Computed values

r2SCAN-L gives orthorhombic ScRhZnAu (space group Pmmm) (remark: doubtful: it includes the strain energy of another functional's geometry) a formation energy per atom of -0.6 eV/atom.
LDA predicts that tetragonal CsLi₂TeI (space group I4mm) has a formation energy per atom of -1.3 eV/atom.
PET-MAD-S 1.6 (machine-learned potential) predicts that monoclinic Y₃Ga₂InN₆ (space group C2/m) has a formation energy per atom of -1.0 eV/atom.
r2SCAN predicts that HgMoN2 (space group P63mc) has a formation energy per atom of 0.0 eV/atom.
HSE06 predicts that Ti5Mo (space group P-3m1) has a formation energy per atom of 0.1 eV/atom.
WC gives cubic Ba₃GeO₅ (space group P4̄3m) (remark: doubtful: it includes the strain energy of another functional's geometry) a formation energy per atom of -2.5 eV/atom.
r2SCAN predicts that orthorhombic MgZn₂SeTe₂ (space group Imm2) has a formation energy per atom of -0.8 eV/atom.
PBEsol predicts that cubic TiCu₃ (space group Pm3̄m) has a formation energy per atom of 0.1 eV/atom.
r2SCAN gives tetragonal Au₂InGaSe₄ (space group I4̄) a formation energy per atom of -0.4 eV/atom.
HSE06 gives cubic ZrPdCuSn (space group F4̄3m) a formation energy per atom of -0.6 eV/atom.
rSCAN predicts that monoclinic BiTeSe (space group C2/m) (remark: doubtful: it includes the strain energy of another functional's geometry) has a formation energy per atom of -0.3 eV/atom.
PBEsol predicts that orthorhombic Li₂PdF₃Br (space group Amm2) has a formation energy per atom of -1.8 eV/atom.
LDA predicts that In2IBr (space group C2/m) (remark: doubtful: it includes the strain energy of another functional's geometry) has a formation energy per atom of -0.7 eV/atom.
MACE-MPA-0 (machine-learned potential) gives rhombohedral Zr₂In₂N (space group R3̄m) a formation energy per atom of -0.9 eV/atom.
MACE-MPA-0 (machine-learned potential) predicts that antiperovskite Ca₃AuN has a formation energy per atom of -0.8 eV/atom.
SevenNet-l3i5 (machine-learned potential) gives TaNb2Ti2N5 (space group P3m1) a formation energy per atom of -1.3 eV/atom.
HSE06 gives orthorhombic NaHSe (space group Amm2) (remark: doubtful: it includes the strain energy of another functional's geometry) a formation energy per atom of -0.6 eV/atom. In the lab, NaHSe (II, R-3m) shows a formation enthalpy of -27.8 kcal/mol.
HSE06 gives rhombohedral BaIrZnIn (space group R3m) (remark: doubtful: it includes the strain energy of another functional's geometry) a formation energy per atom of -0.3 eV/atom.
HSE06 predicts that orthorhombic Ca₂RuIrGaSi (space group Pmm2) has a formation energy per atom of -0.7 eV/atom.
PBEsol gives monoclinic AlGa₂NO₇ (space group Cm) a formation energy per atom of -1.6 eV/atom.
PET-MAD-S 1.6 (machine-learned potential) gives orthorhombic TiMo₅RuAg (space group Pmm2) a formation energy per atom of 0.2 eV/atom.
PBEsol predicts that cubic La₃ScS₄ (space group Pm3̄m) has a formation energy per atom of -2.1 eV/atom.
BEEF-vdW predicts that tetragonal Mn₂Au₃Cu (space group P4/mmm) has a formation energy per atom of -0.1 eV/atom.
SevenNet-0 (machine-learned potential) predicts that Ti3NbN4 (space group Pmm2) has a formation energy per atom of -1.4 eV/atom.
PET-OMat-S (machine-learned potential) predicts that cubic Ag₂SnH₆ (space group Fm3̄m) has a formation energy per atom of 0.7 eV/atom.
LAK predicts that tetragonal CaCo₂Ge₂ (space group I4/mmm) has a formation energy per atom of -0.2 eV/atom.
r2SCAN predicts that orthorhombic Re₄CoNiSn₆ (space group Immm) has a formation energy per atom of 0.2 eV/atom.
LDA predicts that trigonal Zr₃S₅Te (space group P3m1) has a formation energy per atom of -1.5 eV/atom.
SOGGA predicts that Pt3Pd6TlCd2 (space group C2/m) has a formation energy per atom of -0.2 eV/atom.
PBEsol gives rhombohedral ZrSiC₂ (space group R3m) a formation energy per atom of 0.0 eV/atom.
PBEsol predicts that hexagonal CuInBi (space group P6₃mc) has a formation energy per atom of 0.1 eV/atom.
r2SCAN predicts that orthorhombic NaMgVO₄ (space group Cmcm) has a formation energy per atom of -2.7 eV/atom.